Calculated properties

ωB97M-V/SMD//B3LYP-D4 run on F⁻-induced scission of the Sn–O bond of SnF3-OSi(OH)3 (a model cluster for Sn silicate) in water, 3 further explicit waters, etchant at 1 mol/L, a path on which the metal first binds the new group (remark: this method missed its lab check; rough, as its top isn't a saddle; the metal has fewer neighbors than in many solids, so may react far more easily than its film; the metal may hold too few waters; ωB97M-V's barriers on metals are below measured ones; forms with a further bridge, which can be much lower, were left out) finished: gas-phase electronic part of the Gibbs energy barrier at 25 °C = 4.1 kJ/mol, continuum solvation part of the Gibbs energy barrier at 25 °C = 69.2 kJ/mol, zero-point part of the Gibbs energy barrier at 25 °C = -3.4 kJ/mol, thermal enthalpy part of the Gibbs energy barrier at 25 °C = -0.6 kJ/mol, entropic (-TΔS) part of the Gibbs energy barrier at 25 °C = 1.2 kJ/mol
rev-vdW-DF2 run on Ir(111), with a quarter layer of O in fcc hollows (2×2), band of the skeletal bend at CH bonded to two C and Ru (mixed with the C-C stretch of CH bonded to two C and Ru; the highest in wavenumber of 3 such; one mode per cell) at the reacting site after the step Ru(EtCp)2 → C14H17Ru* + H* (Ru(EtCp)2 dissociates at a C-H bond of an ethyl's CH3), 1.0 nm² cell (remark: such values missed their lab check in r2SCAN+rVV10; the product may have lower forms) finished: harmonic wavenumber = 885 cm-1
r2SCAN+rVV10 run on Ag adatom defect in free-standing monolayer InSe (remark: such values missed their lab check) finished: transition level above valence band (+1/0) = 1.54 eV, transition level below conduction band (+1/0) = 0.54 eV, transition level relative to the vacuum level (+1/0) = -4.73 eV, transition level above valence band (0/-1) = 2.14 eV, transition level below conduction band (0/-1) = -0.07 eV, transition level relative to the vacuum level (0/-1) = -4.12 eV
rev-vdW-DF2 run on hydroxyl-terminated monoclinic HfO2(-111) with 2.3 terminal and 2.3 bridged OH per nm², band of the antisymmetric N-C stretch of CH3 bonded to N (one mode per cell) at the reacting site after the step O-H* + SiMe2(NMe2)2 → O-SiMe2(NMe2)* + HNMe2, 1.3 nm² cell (remark: not checked against measurements; the product may have lower forms) finished: infrared intensity (per cell, field normal to the surface) = 0.3 km/mol
ωB97M-V/SMD//B3LYP-D4 run on third intermediate along the aqueous HF2⁻ etching pathway of SiGe, modeled as Si-Ge bond cleavage in the SiH2(GeH3)-GeH3 cluster, 4 further explicit waters, etchant at 1 mol/L, associative path; at this point: with the bond broken and a new group on the center finished: intrinsic atomic orbital charge on the central Si = 0.99 e, intrinsic atomic orbital charge on the leaving Ge = -0.33 e
r2SCAN+rVV10 run on polar Pca2₁ ZrO2 containing Al on 12.5% of cation sites together with compensating O-site vacancies on 3.12% of O sites, (001) film at +2% biaxial strain, one quasi-random Zr28Al4O62 cell (remark: the polar phase is strongly distorted; a more distorted form of the stress-free polar phase is lower) finished: effective coordination number of Al = 4.9, mean bond length of Al = 1.893 Å, effective coordination number of Zr = 6.0, mean bond length of Zr = 2.131 Å, effective coordination number of O = 3.0, mean bond length of O = 2.092 Å
rev-vdW-DF2 run on the reaction ScCp2Cl* → ScCp2* + Cl* on Al/Sc-terminated Al3Sc(111) precovered with 3.4 CH3CH(CH2)CH3 per nm², 2.03 nm² cell (remark: this method missed its lab check on clean surfaces' barriers; the barrier may be too high, as the path starts above the reactants' lowest state) finished: activation barrier from the adsorbed reactant = 1.50 eV, energy of the transition state relative to the gas-phase reactant = 0.98 eV
r2SCAN + T-matrix run on MgO, Cl atom occupying an O lattice site, charge +1 (remark: not checked against measurements; the defect's scattering is probably a little low; a charged defect's resonance can depend on the cell's size) finished: lowest resonant phonon-scattering frequency (sharp or broad, from the scattering phase shifts) = 7.2 THz
ωB97X-D3(BJ) run on gas-phase formation of Ta(CH3S)(CH3)2Cl2 and CH4 from Ta(CH3)3Cl2 and CH3SH by protonolysis finished: Ta-C distance (reacting bond in the first reactant) = 2.14 Å, Ta-C Mayer bond order (reacting bond in the first reactant) = 1.10, Hirshfeld charge on the Ta in the first reactant = 0.68 e, H-S distance (reacting bond in the second reactant) = 1.34 Å, H-S Mayer bond order (reacting bond in the second reactant) = 0.98
r2SCAN+rVV10 run on monolayer SnSiSSe adopting the SnS structure, with Si and Se located above Sn and S, in a form that is relaxed from a start with the two planes slid opposite ways, and the metals close together between the chalcogens, on the polar form's lattice (remark: not checked against measurements; the gap closes away from the polar form, so it's sensitive to the k-mesh) finished: energy relative to the polar form = -285.60 meV per 4-atom cell
harmonic transition-state theory on rev-vdW-DF2 run on reaction Hf(HN(CH3)2)(N(CH3)2)2N* → Hf(N(CH3)2)2N* + HN(CH3)2* on Hf/N-terminated HfN(100) (remark: this method missed its lab check on barriers; no saddle, and the path may rise further) finished: log10 of the forward rate constant in s⁻¹ (200 °C) = 4.3, log10 of the forward rate constant in s⁻¹ (300 °C) = 6.1, log10 of the forward rate constant in s⁻¹ (400 °C) = 7.4, log10 of the backward rate constant in s⁻¹ (300 °C, per site at unit coverages) = 6.8
HSE06 run on Si, substitutional In next to substitutional Pt, in its lowest form at each charge finished: lowest principal value of the elastic dipole (positive if it expands the crystal) (charge +1, Fermi level at the valence band top) = 4.7 eV, middle principal value of the elastic dipole (positive if it expands the crystal) (charge +1, Fermi level at the valence band top) = 7.1 eV, highest principal value of the elastic dipole (positive if it expands the crystal) (charge +1, Fermi level at the valence band top) = 7.1 eV
r2SCAN+rVV10//rev-vdW-DF2 run on decomposition of adsorbed CH2 to adsorbed CH and adsorbed H on silicon-terminated TaSi2(10-12) with 15.7 preadsorbed silicon atoms per square nanometer, 1.53 nm² cell (remark: the same calculation in rev-vdW-DF2 missed its lab check on clean surfaces' barriers; the surface itself rearranges; the layer rearranges into a higher form than its reference, and a lower one may exist; an adsorbed state may be short-lived; the layer has a lower arrangement that the search missed; the barrier may be too high, as the path starts above the reactants' lowest state; the layer is metastable; only an estimate, as no saddle converged) finished: reverse activation barrier from the separately adsorbed products = 1.63 eV
ωB97X-D3(BJ) run on the reactant complex of the gas-phase ligand exchange HfI4 + SiH(CH3)3 → HfHI3 + SiI(CH3)3, singlet finished: entropy at 298 K and 1 bar relative to the separated reactants = -150.6 J/(mol K), total Hirshfeld charge on the first reactant's atoms = -0.09 e
DLPNO-CCSD(T)/CBS//B3LYP-D4 plus ωB97M-V/SMD solvation run on the aqueous oxidation of the Si-Si bond of SiH(SiH3)F-SiH3 (a cluster model of silicon) by H2O2 with HCl, 3 further explicit waters, etchant at 1 mol/L, its parts already together, multistep oxidation (remark: this method missed its lab check; in ωB97M-V/SMD it lies below a neighboring minimum, so is no barrier from that side) finished: Gibbs energy of the first transition state relative to the separated reactants (Si-O forms and H transfer, 25 °C) = 70.6 kJ/mol
ωB97X-D3(BJ) run on gas-phase formation of HfH3F and HF from HfH2F2 and H2 by protonolysis finished: reaction entropy at 298 K and 1 bar = 16.8 J/(mol K), zero-point contribution to the reaction enthalpy = 7.3 kJ/mol